HfSrP<sub>2</sub> (space group R3m), Te substitutional on P (Te<sub>P</sub>) (6-fold site), on 1 of 14 sublattice sites
functional: LDA
density of states within about 0.4 eV of the Fermi energy: 0.228 states/eV per atom

BiNbZr<sub>6</sub> (space group Amm2)
functional: PET-OMat-S (machine-learned potential)
B<sub>0</sub>: 90 GPa

PdRb<sub>2</sub>Br<sub>2</sub>ClI (space group Amm2)
functional: r2SCAN
elastic Debye temperature θ<sub>D</sub>: 131.6 K

BaMnRhP2 (space group I-4m2), (100) surface, 7.8 Å film
functional: r2SCAN
magnetic moment: 0.59 Bohr magnetons per atom

PdV(100) surface (space group P4/nmm), thickness t = 9.2 Å
functional: r2SCAN
remark: doubtful
spin polarisation near the Fermi level: -9.83 %
max. atomic spin moment m<sub>s</sub>: 2.094 μB

In<sub>3</sub>Ti (space group I4/mmm), neutral In on the Ti site (In<sub>Ti</sub>), 36-atom supercell, Ti-rich conditions
functional: r2SCAN
formation energy E<sub>f</sub>: 1.93 eV

Ba<sub>3</sub>NF<sub>3</sub>(010) surface (space group P2<sub>1</sub>/m), thickness t = 4.0 Å
functional: PBEsol
electron affinity: 1.23 eV

In<sub>2</sub>Y<sub>6</sub>NO (space group Fm-3m), neutral In vacancy (V<sub>In</sub>), 40-atom simulation cell, with respect to the elemental phases
functional: SOGGA
remark: doubtful: it includes the strain energy of another functional's geometry
formation energy E<sub>f</sub>: 4.16 eV

Pt (platinum) (space group P6<sub>3</sub>/mmc), (10-11) facet, thickness t = 8.6 Å
functional: r2SCAN
electron work function: 5.57 eV
expt.: Pt (Fm-3m): work function 5.3 eV (in vacuum)

Cu<sub>2</sub>LaGeSi (space group I4mm), neutral Cu on the Si site (Cu<sub>Si</sub>), 25-atom simulation cell, with respect to the elemental phases
functional: vdW-DF3-opt2
remark: doubtful: it includes the strain energy of another functional's geometry
formation energy E<sub>f</sub>: 1.28 eV

BiY<sub>3</sub>O<sub>4</sub>Se<sub>2</sub> (space group Amm2)
functional: r2SCAN
conduction-band effective mass: 0.93 m_e

HgTe (space group F-43m), As substituting for Te, 3.7% As
functional: r2SCAN+D4
theoretical E<sub>gap</sub> (HOMO-LUMO): 0.000 eV

Ni<sub>6</sub>PdFe (space group P-6m2), neutral Ni vacancy (V<sub>Ni</sub>) (site 1 of 2), periodic cell with 24 atoms
functional: PBEsol
density of states within about 0.4 eV of the Fermi energy: 1.206 states/eV per atom
spin polarisation near the Fermi level: -60.38 %
max. atomic spin moment m<sub>s</sub>: 2.950 μB

BaY2O4 (space group Fd-3m), Ca substituting for Ba, 1 in 8
functional: HSE06
theoretical maximum gap around the Fermi energy: 4.904 eV
theoretical E<sub>gap</sub> (HOMO-LUMO): 4.904 eV

Nb<sub>3</sub>S<sub>4</sub> (space group P6<sub>3</sub>/m), Al substitutional on Nb (Al<sub>Nb</sub>), on 1 of 12 sublattice sites
functional: PET-OMAD-S (machine-learned potential)
ΔE<sub>sub</sub>: 1.42 eV

Ir<sub>8</sub>Fe<sub>3</sub>, (100) thin film, ≈8-Å-thick layer, film plane {510} in the underlying cubic frame, outermost Ir exchanged for Pt
functional: HSE06
remark: doubtful
electron work function: 4.97 eV